First-principles data

1. diffusion of the pair of substitutional Ru and a vacancy on Al sites in bulk CsCl-type IrAl: RPBE (remark: not checked against measurements) migration energy barrier 3.32 eV
2. AuAl [P21/m], interstitial Al, cell with β = 92°: r²SCAN (remark: this method missed its lab check on diffusion in compounds; a lower path may exist; the path runs obliquely to this direction) activation energy for migration across (001) 0.76 eV, total diffusion activation energy, E_form + E_mig, across (001) in the stoichiometric crystal at 300 °C 2.72 eV
3. Mo2C [Pbcn], Li migration by the vacancy mechanism, on Mo's site, paired with a vacancy of Mo, axes a < c < b: r²SCAN (remark: not checked against measurements; activation energies built on it missed their lab check) migration energy along [100] 2.96 eV, upper limit of the migration energy within the (010) plane 3.02 eV, upper bound on the migration barrier for three-dimensional diffusion 3.03 eV, highest transition-state energy among the impurity hops, referenced to the ground-state impurity–vacancy complex 1.40 eV
4. cubic PtAl₂ (platinum dialuminide) [#225], vacancy-mediated aluminum self-diffusion, self-diffusion: RPBE on r2SCAN geometries (remark: not checked against measurements; activation energies built on it missed their lab check) migration barrier in all three dimensions 0.91 eV